DFT results

Q: What does one-shot HSE06 on r2SCAN+rVV10 orbitals and geometries give for a free-standing (101) film of 6 cation layers cut from tetragonal (P42/nmc) ZrO2 (indexed on a 3.6 × 3.6 × 5.2 Å cell, with 2 H2O taken up on each face, doped with 1 Al for Zr and 1 interstitial H per 45 Å² cell, dopants in the middle layers) (remark: not checked against measurements; the doped film is only metastable)?
A: The dissolution energy of aluminium from α-alumina and H$_{2}$O, with monoclinic ZrO$_{2}$ as by-product is 1.194 eV per Al.

Task: estimate the one-shot HSE06 on r2SCAN+rVV10 orbitals and geometries result for a free-standing (111) film of 6 cation layers cut from polar orthorhombic (Pca21) HfO2 (polar axis c, 1×2 cell, with 2 × (OH⁻ added on the positive face and H⁺ added on the negative face), doped with 2 Al for Hf and 1 O vacancy per 90 Å² cell, dopants in the middle layers) (remark: not checked against measurements).
Answer: E$_{sol}$(Al) w.r.t. α-Al₂O₃ and monoclinic HfO$_{2}$ 1.571 eV per Al